Simulation summary

amorphous 86.9Al2O3·13.1BaO; r2SCAN meta-GGA (remark: a learned potential made the glass); ε(0) 8.353
amorphous Ge41Se59; r2SCAN meta-GGA (remark: a learned potential made the glass); ε(0) 13.565
amorphous 65SiO2·35ZnO; r2SCAN meta-GGA (remark: a learned potential made the glass); ε(0) 6.061
amorphous Si70B30 oxide; r2SCAN meta-GGA (remark: a learned potential made the glass); ε(0) 3.658
amorphous Al88Ti12 oxide; r2SCAN meta-GGA (remark: a learned potential made the glass); ε(0) 9.964
amorphous 92.5SiO2·7.5Na2O; r2SCAN meta-GGA (remark: a learned potential made the glass); ε(0) 4.555
amorphous Si95Li5 oxide; r2SCAN meta-GGA (remark: a learned potential made the glass); ε(0) 3.987
amorphous Si74Al18B8 oxynitride with 48% N; r2SCAN meta-GGA (remark: a learned potential made the glass); ε(0) 6.636
amorphous 68.4HfO2·31.6Ta2O5; r2SCAN meta-GGA (remark: a learned potential made the glass); ε(0) 20.644
amorphous 69.6HfO2·24.2Ta2O5·6.2SiO2; r2SCAN meta-GGA (remark: a learned potential made the glass); ε(0) 17.256
amorphous 73.7GeO2·17Nb2O5·9.4TiO2; r2SCAN meta-GGA (remark: a learned potential made the glass); ε(0) 9.521
amorphous Ge31As32Te37; r2SCAN meta-GGA (remark: a learned potential made the glass); ε(0) 24.448
amorphous 29.7Nb2O5·55.1TiO2·15.2Ta2O5; r2SCAN meta-GGA (remark: a learned potential made the glass); ε(0) 26.325
amorphous Si0.69Ca0.22Al0.09O0.503N0.821; r2SCAN meta-GGA (remark: a learned potential made the glass); ε(0) 9.675
amorphous Si58H42 at 1.839 g/cm³; r2SCAN meta-GGA (remark: a learned potential made the glass); ε(0) 8.904
amorphous 62.6Al2O3·24.4HfO2·13ZrO2; r2SCAN meta-GGA (remark: a learned potential made the glass); ε(0) 11.657